We ran HSE06+D3 on ZrP2O6H2 (P-3m1) (+1.6% biaxial strain in the (0001) plane, other dimensions held) and found that its mean electron effective mass is 0.96 m_e.
When the strontium magnesium nickel fluoride SrMg2NiF8 (P2/m) is calculated with SOGGA (remark: doubtful), the mean electron effective mass is 3.69 m_e.
When MgY2HfO6 (R3) is calculated with MS0, the mean electron effective mass is 0.65 m_e.
When Br2GeLa2 (R-3m) is calculated with rVV10, the mean electron effective mass is 0.35 m_e.
We ran TASK on tetragonal scheelite BiO4V and found that its mean electron effective mass is 1.19 m_e.
When BaTa2Sb2O11 (Cm) is calculated with DFT-r2SCAN, the mean electron effective mass is 0.57 m_e.
When SnGeSSe (Pm) is calculated with DFT-HSE06, the mean electron effective mass is 0.29 m_e.
When Pb3SnMgTe5 (R3m) is calculated with DFT-r2SCAN, the mean electron effective mass is 0.16 m_e.
When Al7As7InP (Cm) (P = 8 GPa) is calculated with DFT-PBEsol (remark: doubtful), the mean electron effective mass is 0.31 m_e.
When CSe2 (Pbcn) is calculated with DFT-r2SCAN (remark: doubtful), the mean electron effective mass is 1.35 m_e.
We ran r²SCAN+D3(BJ)-ATM on C13H10N4O5 (C2) ((010) biaxial strain, ε = +1.5%) and found that its mean electron effective mass is 3.76 m_e.
When PbSeSnTe (P63mc) is calculated with rev-vdW-DF2 (remark: doubtful: the gap is so narrow that the bands may be inverted), the mean electron effective mass is 0.29 m_e.